We ran HSE03 on orthorhombic ScPtZn (Cmcm, No. 63) and found that its volume is 17 Å³/atom.
We ran GW (G0W0@r²SCAN) on monoclinic In3GaP3As (Cm, No. 8) (-1.2% (001) biaxial strain) and found that its calculated smallest direct gap is 1.159 eV.
We ran HISS on tetragonal Mo2Ag2Cu (I4mm, No. 107) (ε = +2.4% along [001], all other strain components zero) and found that its density of states within about 0.2 eV of the Fermi level is 0.601 states/eV per atom, its energy relative to the unstrained cell is 5.614 meV/atom and its uniaxial stress, positive in tension is 4.285 GPa.
We ran MACE-MPA-0 (machine-learned potential) on trigonal B3PAsSb (P3m1, No. 156) (uniaxial strain ∥ [0001]: -1.6%) and found that its energy relative to the unstrained cell is 2.781 meV/atom and its uniaxial stress, positive in tension is -3.860 GPa.
When hexagonal WSnMo2S8 (P-6m2, No. 187) is calculated with HISS, the calculated band gap is 0.6 eV.
When CdBi2PbO6 (R3) is calculated with LDA, the formation energy is -1.2 eV/atom.
When tetragonal BaMg4Sn2Si (P4/mmm, No. 123) (with the lattice vectors of BaMg4Ge2Si) is calculated with PET-MAD-S 1.6 (machine-learned potential) (remark: without LO-TO splitting), the highest zone-center phonon frequency is 340 cm-1.
We ran PET-OMAD-S (machine-learned potential) on orthorhombic Zn2AsN3 (Cmc21, No. 36) and found that its volume is 12 Å³/atom.
When cubic Cu7Ge (Fm-3m, No. 225) is calculated with PET-OMat-S (machine-learned potential), the formation energy is 0.0 eV/atom.
We ran PBEsol on orthorhombic YNiC2 (Amm2, No. 38) (remark: without LO-TO splitting) and found that its highest zone-center phonon frequency is 1358 cm-1.
When Sc2RuCd2 (I4/mmm) is calculated with r²SCAN+SOC, the formation energy is -0.5 eV/atom.
We ran vdW-DF3-opt2 on cubic MgZn3Se4 (P-43m, No. 215) and found that its mean electron effective mass is 0.11 m_e.
We ran HISS on V2AlC MAX phase (P63/mmc, No. 194) (uniaxial strain ∥ [1-100]: +4.5%) and found that its density of states within about 0.2 eV of the Fermi level is 0.393 states/eV per atom, its energy relative to the unstrained cell is 17.65 meV/atom and its uniaxial stress, positive in tension is 11.85 GPa.
We ran PBEsol on TiRu2Pt2Al3 (P4mm) and found that its volume is 14 Å³/atom.
We ran PET-MAD-S 1.6 (machine-learned potential) on SrClBr (R-3m) and found that its volume is 31 Å³/atom.
When hexagonal Ti4SnC2Se (P-6m2, No. 187) (with the lattice vectors of Zr4SnC2Se) is calculated with TPSS, the calculated band gap is 0.0 eV.